{"compound": "amorphous mixed oxide of indium, gallium and zinc in the atomic proportions 1:3:6", "system": "Zn atom (bonded to 4 O; 3.88 Å from the defect) at interstitial H (charge -1; as H on metal; nearest metals Zn at 1.7 Å, In at 1.9 Å, Zn at 2.8 Å, Zn at 2.9 Å and Zn at 3.2 Å)", "method": "LAK on r²SCAN geometries", "remark": "such values missed their lab check; a learned potential made the glass; usually not the lowest form at this charge", "zinc-67 quadrupolar coupling C_Q [MHz]": -25.2}
{"compound": "underdense amorphous InGaZnO4 of density 5.24 g/cm³", "system": "Zn atom (bonded to 3 O; to 4 O without the defect; 2.60 Å from the defect) at interstitial H (charge -1; as a hydroxyl; nearest metals Ga at 2.3 Å, Zn at 2.6 Å, Ga at 2.7 Å, Ga at 3.0 Å and In at 3.6 Å)", "method": "HSE06 on r²SCAN geometries", "remark": "such values missed their lab check; a learned potential made the glass; metals trap two of the electrons, and in HSE06 such forms are almost never as stable as charge +1", "zinc-67 quadrupolar coupling C_Q [MHz]": 25.4}
{"compound": "amorphous Ga-Zn-O with Ga:Zn = 1:1", "system": "Zn atom (bonded to 4 O; 3.97 Å from the defect) at an O vacancy (charge 0; the missing O was bonded to 1 Ga and 2 Zn; nearest metals Ga at 1.4 Å, Zn at 1.6 Å, Zn at 2.2 Å, Ga at 3.1 Å and Ga at 3.5 Å)", "method": "HSE06 on r²SCAN geometries", "remark": "such values missed their lab check; a learned potential made the glass", "zinc-67 quadrupolar coupling C_Q [MHz]": 19.9}
{"compound": "amorphous In-Zn-O with In:Zn = 1:3", "system": "Zn atom (bonded to 4 O; 2.28 Å from the defect) at interstitial H (charge -1; as a hydroxyl; nearest metals Zn at 2.3 Å, Zn at 2.4 Å, Zn at 2.5 Å, Zn at 2.7 Å and Zn at 2.9 Å)", "method": "r2SCAN", "remark": "such values missed their lab check; a learned potential made the glass; it may ionize in a larger cell; metals trap two of the electrons, and in HSE06 such forms are almost never as stable as charge +1; includes a lasting rearrangement of the glass", "zinc-67 quadrupolar coupling C_Q [MHz]": -17.0, "asymmetry parameter η of the electric field gradient tensor": 0.77}
{"compound": "amorphous mixed oxide of indium, gallium and zinc in the atomic proportions 1:1:2", "system": "Zn atom (bonded to 3 O; to 4 O without the defect; 1.84 Å from the defect) at an O vacancy (charge 0; the missing O was bonded to 1 In and 2 Zn; nearest metals In at 1.8 Å, Zn at 1.8 Å, Zn at 2.2 Å, Zn at 2.8 Å and In at 3.4 Å)", "method": "HSE06 on r²SCAN geometries", "remark": "such values missed their lab check; a learned potential made the glass", "zinc-67 quadrupolar coupling C_Q [MHz]": 25.2}
{"compound": "amorphous In-Zn-O with In:Zn = 1:5", "system": "Zn atom (bonded to 4 O; 2.89 Å from the defect) at interstitial H (charge +1; as a hydroxyl; nearest metals Zn at 2.3 Å, Zn at 2.4 Å, Zn at 2.4 Å, Zn at 2.5 Å and Zn at 2.9 Å)", "method": "HSE06 on r²SCAN geometries", "remark": "such values missed their lab check; a learned potential made the glass; includes a lasting rearrangement of the glass", "zinc-67 quadrupolar coupling C_Q [MHz]": -15.5}
{"compound": "amorphous In-Ga-Zn oxide (In:Ga:Zn = 1:3:2)", "system": "Zn atom (bonded to 4 O at 1.90 to 2.31 Å), defect-free, quenched sample 3", "method": "LAK on r²SCAN geometries", "remark": "such values missed their lab check; a learned potential made the glass", "zinc-67 quadrupolar coupling C_Q [MHz]": 50.3}